Relaxed structures from a DFT study of an N dangling bond (backed by three Ga) near the interface of Si3N4 on the polar faces of Al0.25Ga0.75N

They can include metastable forms and reference structures, such as a clean host or a free molecule. Learned potentials proposed many of the starting structures, and made any amorphous part.

A reaction's end (Al20Ga55H21N146Si50), relaxed in HSE06:
292
Lattice="11.4786 0 0 -0.4415 11.4701 0 -0.3003 -0.2072 23.7841" pbc="T T T"
H 7.189 10.357 0.021
N 10.198 1.205 0.465
N 0.039 6.634 0.519
N 9.17 4.415 0.678
N 6.991 1.977 0.791
N 3.834 2.715 0.832
N 0.751 3.525 0.834
N 6.089 5.03 0.764
N 10.562 9.687 0.828
N 4.303 11.076 0.771
N 8.307 7.396 0.888
N 5.233 8.042 0.922
N 2.119 8.905 0.853
N 1.635 0.415 0.954
N 3.096 5.809 0.96
N 7.463 10.419 0.99
Ga 8.734 2.518 1.251
Ga 10.078 7.845 1.318
Al 9.245 10.972 1.314
Ga 6.537 0.278 1.441
Ga 3.359 0.896 1.441
Al 0.406 1.68 1.357
Ga 5.696 3.202 1.398
Ga 10.947 4.881 1.391
Ga 7.848 5.657 1.414
Ga 1.781 7.053 1.375
Al 0.834 10.19 1.439
Ga 2.58 4.099 1.46
Al 4.763 6.27 1.456
Ga 7.018 8.583 1.531
Ga 3.902 9.325 1.502
N 9.222 10.939 3.228
N 0.356 1.758 3.271
N 8.79 2.517 3.252
N 10.964 4.85 3.304
N 10.116 7.849 3.303
N 0.861 10.083 3.34
N 6.523 0.211 3.378
N 3.491 0.958 3.384
N 5.66 3.321 3.356
N 2.574 4.055 3.405
N 7.822 5.54 3.365
N 4.823 6.329 3.377
N 1.734 7.114 3.371
N 3.893 9.325 3.425
N 6.937 8.624 3.458
Ga 1.685 0.451 3.921
Ga 10.094 1.242 3.938
Ga 6.997 2.018 3.932
Ga 9.196 4.296 3.943
Al 3.041 5.832 3.92
Ga 8.33 7.344 3.945
Ga 10.544 9.646 3.93
Ga 3.904 2.758 3.988
Ga 0.799 3.525 3.962
Al 6.093 5.058 3.969
Ga -0.035 6.614 3.991
Al 5.216 8.082 4.013
Al 2.136 8.855 4
Ga 7.448 10.43 3.966
Ga 4.341 11.144 4.038
N 2.997 5.843 5.849
N 1.694 0.463 5.894
N 10.096 1.228 5.892
N 6.987 1.96 5.903
N 3.894 2.751 5.93
N 0.773 3.545 5.918
N 9.253 4.3 5.899
N 6.105 5.042 5.859
N -0.031 6.558 5.944
N 8.334 7.361 5.901
N 5.188 8.129 5.895
N 2.162 8.853 5.902
N 10.534 9.655 5.884
N 7.421 10.458 5.921
N 4.367 11.131 5.988
Al 6.548 0.213 6.53
Ga 8.762 2.501 6.509
Ga 5.668 3.261 6.531
Ga 2.568 4.052 6.518
Al 10.981 4.802 6.52
Ga 7.874 5.562 6.486
Ga 4.773 6.32 6.511
Al 1.72 7.093 6.489
Ga 10.108 7.873 6.523
Ga 6.977 8.642 6.493
Al 3.893 9.364 6.523
Ga 0.829 10.147 6.545
Ga 9.209 10.918 6.54
Ga 3.452 0.966 6.563
Ga 0.383 1.739 6.554
N 6.536 0.216 8.436
N 10.991 4.789 8.418
N 7.827 5.553 8.428
N 1.726 7.095 8.381
N 6.945 8.625 8.444
N 3.922 9.329 8.415
N 3.422 1.001 8.527
N 0.416 1.7 8.527
N 8.757 2.501 8.453
N 5.631 3.283 8.491
N 2.61 4.007 8.481
N 4.825 6.314 8.474
N 10.104 7.91 8.47
N 0.846 10.191 8.521
N 9.21 10.915 8.495
Ga 9.197 4.311 9.023
Al 6.107 5.033 9.045
Ga -0.041 6.603 9.019
Ga 8.312 7.359 9.009
Al 5.223 8.088 9.023
Ga 10.087 1.236 9.104
Ga 6.98 1.998 9.087
Al 3.897 2.758 9.099
Ga 0.842 3.516 9.126
Ga 3.021 5.814 9.086
Ga 2.153 8.856 9.105
Ga 7.426 10.406 9.078
Ga 4.31 11.133 9.061
Al 1.716 0.454 9.164
Ga 10.558 9.691 9.183
N 9.194 4.312 10.95
N 6.127 5 10.941
N -0.02 6.641 10.946
N 8.341 7.38 10.921
N 5.211 8.083 10.914
N 3.901 2.765 11.001
N 2.963 5.841 11.036
N 7.43 10.409 11.045
N 4.265 11.046 11.004
N 1.687 0.452 11.091
N 10.068 1.295 11.05
N 7.037 1.978 11.061
N 0.819 3.497 11.126
N 2.176 8.805 11.075
N 10.556 9.753 11.207
Ga 10.967 4.865 11.519
Ga 6.465 0.165 11.588
Al 0.353 1.709 11.643
Al 8.785 2.577 11.572
Ga 5.669 3.228 11.621
Ga 7.86 5.618 11.575
Ga 4.782 6.27 11.552
Ga 10.096 7.899 11.597
Ga 6.982 8.594 11.559
Al 3.925 9.262 11.594
Ga 3.477 0.966 11.7
Al 1.667 7.071 11.671
Ga 9.131 11.025 11.744
Ga 2.603 4.058 11.777
Ga 0.941 10.116 11.857
H 0.235 1.512 13.223
H 3.725 1.125 13.287
N 6.096 0.019 13.423
N 8.941 2.943 13.381
N 10.795 5.198 13.449
N 8.075 5.765 13.493
N 5.009 6.1 13.452
N 1.386 7.154 13.546
N 9.985 7.811 13.493
N 6.974 8.275 13.45
N 4.052 8.684 13.552
N 5.57 3.137 13.73
N 2.948 4.278 13.657
N 9.018 0.005 13.807
N 1.571 9.831 13.813
H 6.54 3.39 13.943
H -0.018 4.533 13.87
Si 9.151 4.563 13.923
H 4.259 9.617 13.939
Si 8.389 7.406 14.002
Si 5.484 7.61 14.036
Si -0.221 6.838 14.108
Si 4.549 4.649 14.211
H 0.451 2.651 14.3
Si 2.378 8.345 14.309
Si 5.605 1.351 14.446
H 9.316 10.982 14.355
Si 6.954 11.195 14.486
Si 8.839 1.725 14.564
N 0.555 3.388 15.007
N 7.259 1.389 15.148
Si 2.174 3.906 15.121
Si 0.898 10.604 15.107
N 1.526 0.805 15.378
N 10.673 10.653 15.53
N 9.204 4.317 15.591
N 3.368 2.744 15.706
N 5.683 7.656 15.75
N 8.458 7.853 15.713
N 4.659 0.474 15.768
N 10.099 1.84 15.765
N 6.588 10.183 15.789
N 4.699 4.837 15.945
N -0.392 6.79 15.864
Si 10.617 3.461 16.019
N 2.803 8.049 16.004
Si -0.097 0.811 16.13
Si 3.024 1.183 16.139
H 9.045 5.112 16.194
N 1.942 5.256 16.253
Si 7.028 8.591 16.283
Si 9.801 7.582 16.743
Si 4.367 7.933 16.741
N 1.281 10.024 16.748
Si 4.532 3.346 16.838
Si 5.266 10.87 16.773
H 6.41 2.055 16.923
Si 0.487 5.755 17.001
Si 3.437 5.396 17.052
Si -0.368 10.202 17.146
Si 2.507 9.164 17.441
N 4.24 9.579 17.375
N 11.064 4.218 17.462
N 5.686 2.36 17.577
H 6.808 6.048 17.679
N 2.588 1.357 17.784
N 10.294 8.918 17.786
N -0.149 0.315 17.858
N 9.399 6.439 17.946
N 4.052 6.706 17.949
N 6.838 0.121 18.038
N 7.077 8.773 18.004
N 3.494 4.009 18.058
H 2.024 0.623 18.184
N 0.599 6.758 18.435
H 8.751 2.146 18.52
Si 7.926 5.983 18.632
Si 7.371 10.366 18.726
Si 2.678 2.73 18.791
Si 10.065 3.895 18.901
Si 5.894 1.286 19.01
N 9.654 2.214 18.978
N 8.356 4.43 19.196
Si 10.569 6.521 19.228
N 2.112 8.849 19.183
Si 10.369 0.692 19.276
N 8.978 10.678 19.364
Si 10.11 9.305 19.478
Si 6.497 8.127 19.557
Si 4.27 6.273 19.665
N 4.98 -0.078 19.814
N 1.312 3.031 19.827
Si 1.603 7.268 19.781
N 10.938 4.983 19.923
N 3.837 2.284 19.957
N 5.423 4.904 20.017
N 2.562 5.864 20.119
N 7.483 6.851 20.088
N 4.894 7.932 20.116
N 6.402 2.482 20.225
N 9.874 7.788 20.174
N 6.671 9.744 20.178
Si 7.108 4.05 20.296
N 2.139 0.319 20.358
N -0.028 9.889 20.436
Si 1.717 10.064 20.421
Si 1.129 4.659 20.466
Si 4.897 3.368 20.612
Si 4.76 9.731 20.649
Si 3.773 0.731 20.651
Si 1.131 1.602 20.909
H -0.384 10.709 20.945
N 10.99 0.935 21
Si 8.689 7.285 21.29
H 0.149 8.223 21.343
N 0.689 7.36 21.384
N 3.133 9.883 21.524
Si 7.207 10.157 21.764
N 8.368 0.286 22.033
N 7.345 4.327 22.029
N 0.777 4.827 22.175
N 9.553 6.013 22.185
N 8.137 8.706 22.178
N 5.516 10.157 22.248
N 4.063 0.942 22.326
N 4.506 3.643 22.262
H 7.584 0.832 22.413
Si 9.823 1.264 22.391
N 1.669 2.298 22.394
N 10.109 3.038 22.377
H 5.452 6.135 22.379
Si -0.159 6.236 22.496
Si 8.95 4.4 22.7
Si 5.76 4.756 22.801
Si 4.032 10.834 22.814
Si 3.422 2.415 22.9
Si 0.371 3.352 22.898
H 8.077 8.375 23.152
H 1.887 8.689 23.618
H 10.295 9.487 23.592
H 4.965 7.869 23.687
